First-principles data

crystal & space group & system & theory & remark & result \\
\hline
TaHf3N & Pm-3m, No. 221 & - & LDA & - & density of states within about 0.2 eV of the Fermi energy 0.535 states/eV per atom; modulus of rigidity (Hill average) 106.5 GPa; Young's modulus (Voigt–Reuss–Hill average) 269.6 GPa; C11 316.8 GPa; C12 129.4 GPa; C44 116.0 GPa \\
MoW2Ta2 & C2/m, No. 12 & - & r2SCAN+SOC & - & density of states within about 0.2 eV of the Fermi energy 0.500 states/eV per atom \\
AlTiO3 & R-3, No. 148 & (0001) in-plane biaxial strain of +0.5% & PBEsol & - & density of states within about 0.2 eV of the Fermi energy 0.394 states/eV per atom; spin polarisation near the Fermi level 98.03 %; highest spin magnetic moment among all atomic sites 0.699 Bohr magnetons; elastic strain energy 0.654 meV atom⁻¹; mean biaxial stress (tension positive) 2.119 GPa \\
Rh4IrAl5 & P4/mmm & - & HSE06 & - & density of states within about 0.2 eV of the Fermi energy 0.158 states/eV per atom \\
SrCaN4 & C2 & +1% uniaxial strain along [010] & PBEsol & - & density of states within about 0.2 eV of the Fermi energy 0.430 states/eV per atom; elastic strain energy 0.299 meV atom⁻¹; uniaxial normal stress (compression negative) 0.604 GPa \\
LiCuPt2 & Pmmm, No. 47 & constrained to the Pt2CuZn lattice & WC & - & density of states within about 0.2 eV of the Fermi energy 0.771 states/eV per atom; ⟨v_F⟩ 3.821 10⁵ m/s \\
AlPtSi & F-43m, No. 216 & - & LDA & - & density of states within about 0.2 eV of the Fermi energy 0.323 states/eV per atom; ⟨v_F⟩ 9.351 10⁵ m/s \\
Sc2S & P-3m1, No. 164 & - & r2SCAN & - & density of states within about 0.2 eV of the Fermi energy 0.994 states/eV per atom; ⟨v_F⟩ 2.389 10⁵ m/s \\
RhInTe2 & R-3m, No. 166 & - & WC & - & density of states within about 0.2 eV of the Fermi energy 0.579 states/eV per atom; ⟨v_F⟩ 4.637 10⁵ m/s \\
Ir5Ag2 & I4/mmm, No. 139 & - & PBEsol & - & density of states within about 0.2 eV of the Fermi energy 0.793 states/eV per atom; modulus of rigidity (Hill average) 127.8 GPa; Young's modulus (Voigt–Reuss–Hill average) 329.2 GPa; C11 530.8 GPa; C12 130.7 GPa; C13 175.4 GPa \\
VNi6Bi & P4/mmm & - & r2SCAN & doubtful: the average over energy may be far from the value at the Fermi level itself, and can even change the other way & density of states within about 0.2 eV of the Fermi energy 0.752 states/eV per atom \\
Nb4N5 & I4/m, No. 87 & uniaxial [100] strain of -0.75% & BLYP & - & density of states within about 0.2 eV of the Fermi energy 0.221 states/eV per atom \\
ordered Sr0.5Ba0.5Al & Amm2, No. 38 & - & WC & - & density of states within about 0.2 eV of the Fermi energy 1.121 states/eV per atom; ⟨v_F⟩ 2.527 10⁵ m/s \\
AgBaSi3 & I4mm, No. 107 & - & WC & - & density of states within about 0.2 eV of the Fermi energy 0.237 states/eV per atom \\
Pb3Se4 & C2/m, No. 12 & constrained to the Sn3Se4 lattice & HSE06 & - & density of states within about 0.2 eV of the Fermi energy 0.361 states/eV per atom \\
Hf4P & Pm-3m, No. 221 & - & r2SCAN & - & density of states within about 0.2 eV of the Fermi energy 0.821 states/eV per atom \\